{"compound": "In-doped wurtzite Ga₀.₇₅Sc₀.₂₅N with In on 8.33% of cation sites", "system": "stress-free, one quasi-random Ga32Sc12In4N48 cell", "method": "r2SCAN+rVV10", "remark": "not checked against measurements", "longitudinal sound speed along c at open circuit [km/s]": 7.14}
{"compound": "wurtzite Al0.83Sc0.17N with Gd on 8.33% of the cation sites", "system": "stress-free, one quasi-random Al36Sc8Gd4N48 cell", "method": "DFT (PBEsol)", "longitudinal sound speed along c at open circuit [km/s]": 8.32}
{"compound": "wurtzite GaN with Lu on 16.7% of the cation sites", "system": "(0001) film at +2% biaxial strain, one quasi-random Ga40Lu8N48 cell", "method": "r2SCAN+rVV10", "remark": "not checked against measurements", "longitudinal sound speed along c at open circuit [km/s]": 6.50}
{"compound": "wz-AlN:Zn,Ti with 12.5% Zn and 12.5% Ti as percentages of all cation sites", "system": "stress-free, one quasi-random Al36Zn6Ti6N48 cell", "method": "r2SCAN meta-GGA", "longitudinal sound speed along c at open circuit [km/s]": 9.43}
{"compound": "wz-AlN:Ca,Ge with 25% Ca and 25% Ge as percentages of all cation sites", "system": "stress-free, one quasi-random Al24Ca12Ge12N48 cell", "method": "DFT (PBEsol)", "longitudinal sound speed along c at open circuit [km/s]": 8.13}
{"compound": "wz-Al₀.₆₇Sc₀.₃₃N:Mg,Ti with 4.17% Mg and 4.17% Ti as percentages of all cation sites", "system": "stress-free, one quasi-random Al28Sc16Ti2Mg2N48 cell", "method": "DFT-LDA", "longitudinal sound speed along c at open circuit [km/s]": 8.20}
{"compound": "wz-ZnO:Li,In with 16.7% Li and 16.7% In as percentages of all cation sites", "system": "stress-free, one quasi-random Zn32Li8In8O48 cell", "method": "r2SCAN meta-GGA", "remark": "not checked against measurements", "longitudinal sound speed along c at open circuit [km/s]": 5.42}
{"compound": "Ga-doped wurtzite Al₀.₇₅Sc₀.₂₅N with Ga on 25% of cation sites", "system": "stress-free, one quasi-random Al24Sc12Ga12N48 cell", "method": "r2SCAN meta-GGA", "longitudinal sound speed along c at open circuit [km/s]": 8.56}
{"compound": "wurtzite GaN with Li on 2.08% of the cation sites and Si on 4.17% of the cation sites", "system": "stress-free, one quasi-random Ga45Si2LiN48 cell", "method": "r2SCAN+rVV10", "remark": "not checked against measurements", "longitudinal sound speed along c at open circuit [km/s]": 8.21}
{"compound": "wz-GaN:Mg,Ti with 8.33% Mg and 8.33% Ti as percentages of all cation sites", "system": "(0001) film at +2% biaxial strain, one quasi-random Ga40Mg4Ti4N48 cell", "method": "r2SCAN+rVV10", "remark": "not checked against measurements", "longitudinal sound speed along c at open circuit [km/s]": 7.58}
{"compound": "Lu-doped wurtzite GaN with Lu on 33.3% of cation sites", "system": "(0001) film at -2% biaxial strain, one quasi-random Ga32Lu16N48 cell", "method": "r2SCAN+rVV10", "remark": "not checked against measurements", "longitudinal sound speed along c at open circuit [km/s]": 5.94}
{"compound": "B-doped wurtzite GaN with B on 8.33% of cation sites", "system": "(0001) film at +2% biaxial strain, one quasi-random Ga44B4N48 cell", "method": "DFT-LDA", "remark": "not checked against measurements", "longitudinal sound speed along c at open circuit [km/s]": 8.11}
{"compound": "Sc-doped wurtzite AlN with Sc on 27.1% of cation sites", "system": "(0001) film at +1% biaxial strain, one quasi-random Al35Sc13N48 cell", "method": "DFT (PBEsol)", "remark": "not checked against measurements", "longitudinal sound speed along c at open circuit [km/s]": 8.70}
{"compound": "wurtzite AlN with In on 16.7% of the cation sites", "system": "(0001) film at -2% biaxial strain, one quasi-random Al40In8N48 cell", "method": "r2SCAN+rVV10", "remark": "not checked against measurements", "longitudinal sound speed along c at open circuit [km/s]": 9.97}
{"compound": "wurtzite Zn0.67Mg0.33O with Sr on 4.17% of the cation sites", "system": "stress-free, one quasi-random Zn30Mg16Sr2O48 cell", "method": "r2SCAN meta-GGA", "remark": "not checked against measurements", "longitudinal sound speed along c at open circuit [km/s]": 6.64}
{"compound": "Ca-doped wurtzite Zn₀.₆₇Mg₀.₃₃O with Ca on 8.33% of cation sites", "system": "stress-free, one quasi-random Zn28Mg16Ca4O48 cell", "method": "DFT (PBEsol)", "remark": "not checked against measurements", "longitudinal sound speed along c at open circuit [km/s]": 6.49}
{"compound": "wz-AlN:Ca,Hf with 16.7% Ca and 16.7% Hf as percentages of all cation sites", "system": "(0001) film at +3% biaxial strain, one quasi-random Al32Ca8Hf8N48 cell", "method": "r2SCAN meta-GGA", "remark": "not checked against measurements", "longitudinal sound speed along c at open circuit [km/s]": 6.99}
{"compound": "wz-ZnO:Na,Ga with 16.7% Na and 16.7% Ga as percentages of all cation sites", "system": "stress-free, one quasi-random Zn32Na8Ga8O48 cell", "method": "r2SCAN+rVV10", "remark": "not checked against measurements", "longitudinal sound speed along c at open circuit [km/s]": 5.98}
{"compound": "Nd-doped wurtzite GaN with Nd on 8.33% of cation sites", "system": "stress-free, one quasi-random Ga44Nd4N48 cell", "method": "HSE06 hybrid DFT", "remark": "not checked against measurements", "longitudinal sound speed along c at open circuit [km/s]": 7.43}
{"compound": "wurtzite AlN with Mg on 8.33% of the cation sites and Zr on 8.33% of the cation sites", "system": "(0001) film at +3% biaxial strain, one quasi-random Al40Mg4Zr4N48 cell", "method": "r2SCAN+rVV10", "remark": "not checked against measurements", "longitudinal sound speed along c at open circuit [km/s]": 9.16}
{"compound": "wz-AlN:Ga,Gd with 16.7% Ga and 16.7% Gd as percentages of all cation sites", "system": "stress-free, one quasi-random Al32Ga8Gd8N48 cell", "method": "r2SCAN+rVV10", "longitudinal sound speed along c at open circuit [km/s]": 8.08}
{"compound": "In-doped wurtzite Al₀.₇₅Sc₀.₂₅N with In on 4.17% of cation sites", "system": "stress-free, one quasi-random Al34Sc12In2N48 cell", "method": "HSE06 hybrid DFT", "longitudinal sound speed along c at open circuit [km/s]": 9.09}
{"compound": "wz-GaN:Mg,Zr with 16.7% Mg and 16.7% Zr as percentages of all cation sites", "system": "(0001) film at -2% biaxial strain, one quasi-random Ga32Mg8Zr8N48 cell", "method": "DFT-LDA", "remark": "not checked against measurements", "longitudinal sound speed along c at open circuit [km/s]": 7.30}
{"compound": "wurtzite Ga0.75Sc0.25N with Gd on 16.7% of the cation sites", "system": "stress-free, one quasi-random Ga28Sc12Gd8N48 cell", "method": "r2SCAN meta-GGA", "remark": "not checked against measurements", "longitudinal sound speed along c at open circuit [km/s]": 6.22}
{"compound": "wurtzite ZnO:La with 12.5% cation-site substitution and 6.25% of cation sites vacant for charge compensation", "system": "stress-free, one quasi-random Zn39La6O48 cell", "method": "r2SCAN meta-GGA", "remark": "not checked against measurements", "longitudinal sound speed along c at open circuit [km/s]": 5.62}
{"compound": "wz-AlN:Mg,Zr with 16.7% Mg and 16.7% Zr as percentages of all cation sites", "system": "(0001) film at +1% biaxial strain, one quasi-random Al32Mg8Zr8N48 cell", "method": "r2SCAN+rVV10", "remark": "not checked against measurements", "longitudinal sound speed along c at open circuit [km/s]": 8.55}
{"compound": "Y-doped wurtzite GaN with Y on 33.3% of cation sites", "system": "(0001) film at 0% biaxial strain, one quasi-random Ga32Y16N48 cell", "method": "r2SCAN+rVV10", "remark": "not checked against measurements", "longitudinal sound speed along c at open circuit [km/s]": 6.54}
{"compound": "wz-GaN:Li,Si with 4.17% Li and 8.33% Si as percentages of all cation sites", "system": "stress-free, one quasi-random Ga42Si4Li2N48 cell", "method": "HSE06 hybrid DFT", "remark": "not checked against measurements", "longitudinal sound speed along c at open circuit [km/s]": 8.31}
{"compound": "Sc-doped wurtzite GaN with Sc on 8.33% of cation sites", "system": "(0001) film at +1% biaxial strain, one quasi-random Ga44Sc4N48 cell", "method": "r2SCAN meta-GGA", "remark": "not checked against measurements", "longitudinal sound speed along c at open circuit [km/s]": 7.70}
{"compound": "La-doped wurtzite Al₀.₇₅Sc₀.₂₅N with La on 8.33% of cation sites", "system": "stress-free, one quasi-random Al32Sc12La4N48 cell", "method": "DFT-LDA", "longitudinal sound speed along c at open circuit [km/s]": 8.28}
{"compound": "wurtzite Al₀.₆₇Sc₀.₃₃N carrying Zn on the cation sublattice at 4.17% site occupancy and O on the anion sublattice at 4.17% site occupancy", "system": "stress-free, one quasi-random Al30Sc16Zn2N46O2 cell", "method": "r2SCAN meta-GGA", "longitudinal sound speed along c at open circuit [km/s]": 8.54}
{"compound": "w-GaN:Sc with Sc at 16.7% of cation sites, located in every other (0001) cation plane", "system": "stress-free, Ga40Sc8N48 cell", "method": "DFT (PBEsol)", "remark": "not checked against measurements", "longitudinal sound speed along c at open circuit [km/s]": 7.51}